At the rev-vdW-DF2 level, the band of the C-C stretch of CH bonded to two C and Hf (the lower in wavenumber of 2 such; 2 modes per cell) at the reacting site after the step O-H* + HfCp2Me2 → O-Hf(C5H5)2Me* + CH4 on (101) surface of α-cristobalite SiO2 with 4.9 Q³ silanols/nm² (1.6 nm² cell) (remark: the product may have lower forms) shows a mean length of the bonds involved in the stretch of 1.420 angstrom.